| formula | case | functional | remark | result |
|---|---|---|---|---|
| gas-phase dissociative ionization e⁻ + BMe2(NSi2H6) → BMe(NSi2H6)⁺ + CH3 + 2 e⁻ | - | r²SCAN-D4//ωB97X-D3(BJ) | not checked against measurements | E$_{th}$ (thermochemical, 0 K) 9.58 eV |
| InGaZnO$_{4}$ with an amorphous structure | Ga atom (bonded to 4 O; 3.46 Å from the defect) at an O vacancy (charge 0; the missing O was bonded to 1 In, 2 Ga and 1 Zn; nearest metals Ga at 1.5 Å, Ga at 1.7 Å, Zn at 2.2 Å, In at 2.4 Å and Ga at 3.5 Å) | HSE06 on r²SCAN geometries | such values missed their lab check; a learned potential made the glass | C_Q (e²qQ/h) of ⁷¹Ga 18.3 MHz |
| amorphous In-Ga-Zn oxide (In:Ga:Zn = 5:1:6) | O atom (bonded to 1 In, 1 Ga and 1 Zn at 1.84 to 2.05 Å), defect-free, quenched sample 3 | r²SCAN | such values missed their lab check; a learned potential made the glass | C_Q(¹⁷O) 4.67 MHz; η$_{Q}$ 0.48 |
| Ge(100) 2×1 with both atoms of every dimer bearing one Cl | etch step (*Ge)GeCl3 + Cl(g) → *Ge• + GeCl4(g) (Cl• breaking the last Ge-Ge back bond; once the site has reacted with 2 Cl2), surface unit cell of 1.28 nm² | HSE06-D3(BJ)//r²SCAN+rVV10 | not checked against measurements; includes the strain of a crowded layer | energy to desorb the gaseous product 0.43 eV |